| crystal | symmetry | case | theory | shortest F-V distance [Å] | shortest F-N distance [Å] | distance of F from the nearest ideal N site (a vacated one) [Å] | length of F's hop [Å] |
|---|---|---|---|---|---|---|---|
| VN | P$\bar{6}$m2 | migration of the F interstitial, F kicks out N and occupies its site en route, highest-energy saddle for three-dimensional diffusion, (3 V + 2 N)-coordinated F, host N displaced off-site | DFT-r2SCAN | 1.78 | 1.90 | 0.96 | 1.79 |